Simulation summary

## AlS (Cmcm), lattice fixed to that of GaS
rev-vdW-DF2 results
remark: doubtful
electron effective mass m*: 0.50 m₀

## Lu6O6SeS2 (P-31m)
DFT-PBEsol results
calculated bandgap energy: 2.5 eV

## AlBrI2 (P-1), P = 2 GPa
HSE06+D3 results
calculated bandgap energy: 3.7 eV

## gamma-CuTi-type TiAg, -0.8% strain applied along the [110] axis
DFT-HSE06 results
remark: doubtful
average Fermi velocity: 5.392 10⁵ m/s

## C2H2Cl4 (P21/c)
HISS results
remark: doubtful
harmonic average of the effective mass of holes over crystal directions: 3.991 m₀

## 2H-AgAlO2, [11-20], [1-100] shear strain component = +2.4%
DFT-r2SCAN results
electron effective mass m*: 0.52 m₀

## VWB4 (Pmmm), -2% uniaxial strain along [100]
DFT-r2SCAN results
longest center-to-vertex distance in the W coordination polyhedron: 2.375 Å
average Poisson strain: 0.502 %

## MgZnBiSbN4 (Pc), -1% biaxial strain in the (001) plane
DFT-HSE06 results
calculated bandgap energy: 1.6 eV

## Au4Pb (I4/mmm)
DFT-r2SCAN results
remark: doubtful
c-axis lattice parameter: 5.149 Å

## Pb3Zn5S6Te2 (P3m1)
r2SCAN+rVV10+SOC results
ΔHf: -0.6 eV/atom

## Ti3Nb2V2 (C2/m)
DFT-r2SCAN results
density: 6.288 g/cm^3
mean distance to the closest neighbouring atom: 2.628 Å
lattice parameter a: 9.979 Å
length of lattice vector b: 3.221 Å
c-axis lattice parameter: 7.224 Å
lattice angle β of the conventional cell: 101.2 degrees

## ordered CoNiGe0.5Si0.5 (P4mm)
rev-vdW-DF2+SOC results
magnetization M: 0.0 μ_B/atom